| compound | case | method | remark | ⁶⁷Zn quadrupolar coupling constant C_Q [MHz] |
|---|---|---|---|---|
| amorphous In-Ga-Zn oxide (In:Ga:Zn = 2:1:3) | Zn atom (bonded to 4 O; 2.27 Å from the defect) at interstitial H (charge +1; as a hydroxyl; nearest metals Zn at 2.3 Å, Zn at 2.5 Å, Zn at 2.5 Å, Zn at 2.6 Å and Ga at 2.8 Å) | HSE06 on r²SCAN geometries | such values missed their lab check; a learned potential made the glass; the sign means little, as η is near 1 | 26.2 |
| amorphous oxide with a metal composition of In:Ga:Zn = 1:3:6 | Zn atom (bonded to 4 O; 3.98 Å from the defect) at an O vacancy holding one H (charge -1; as H on metal; the missing O was bonded to 1 Ga and 3 Zn; nearest metals Zn at 1.9 Å, Zn at 2.0 Å, Ga at 2.1 Å, Zn at 2.7 Å and Ga at 2.8 Å) | LAK on r²SCAN geometries | such values missed their lab check; a learned potential made the glass; metals trap two of the electrons, and in HSE06 such forms are almost never as stable as charge +1 | -15.3 |
| non-crystalline In-Zn oxide of metal composition In:Zn = 1:2 | Zn atom (bonded to 5 O; 3.60 Å from the defect) at interstitial H (charge -1; as H on metal; nearest metals Zn at 1.6 Å, In at 2.2 Å, Zn at 2.4 Å, Zn at 3.1 Å and In at 3.3 Å) | LAK on r²SCAN geometries | such values missed their lab check; a learned potential made the glass; usually not the lowest form at this charge | 12.8 |
| amorphous Ga-Zn oxide (Ga:Zn = 1:5) | Zn atom (bonded to 4 O; 3.88 Å from the defect) at interstitial H (charge -1; as a hydroxyl; nearest metals Zn at 2.4 Å, Zn at 2.4 Å, Zn at 2.5 Å, Ga at 2.6 Å and Zn at 2.8 Å) | LAK on r²SCAN geometries | such values missed their lab check; a learned potential made the glass; metals trap two of the electrons, and in HSE06 such forms are almost never as stable as charge +1 | 18.9 |